DFT results

| Compound | Space group | System | Functional | Calculated band gap [eV] |
|---|---|---|---|---|
| BrCl3Cs2Sn | I4mm | - | PBEsol+D3 | 1.53 |
| AgAuBaMg2(100) slab | I4mm | t_film = 6.7 Å | mBEEF | 0.00 |
| Ag2Br4Hg(101) slab | I-42m | t_film = 10.7 Å | HISS | 3.23 |
| Al2CaPd3 | P6/mmm | - | r2SCAN | 0.00 |